{"compound": "LaSb", "space_group": "P4/mmm", "method": "r2SCAN+rVV10", "density [g/cm³]": 7.22, "energy above competing phases [meV/atom]": 285, "cohesive energy [eV/atom]": 4.75, "states at Fermi level [per eV per atom]": 0.34, "experimental value": "LaSb (Fm-3m): cohesive energy = 913 kJ/mol (heats of formation)"}